DFT results

At the r²SCAN+rVV10 level, a Mg (0001) [P63/mmc]/MnPt (101) [P4/mmm] junction shows a separation work of 2.45 J/m^2, a shortest nearest-neighbour distance across the interface of 2.57 Å and a work function of the film minus that of the substrate of -1.12 eV. At the r²SCAN+rVV10 level, a BaZrO3 (100) [Pm-3m]/Mg2NF (001) [I41/amd] junction shows a separation work of 2.64 J/m^2, a shortest nearest-neighbour distance across the interface of 2.04 Å and an interfacial dipole energy of 0.525 eV.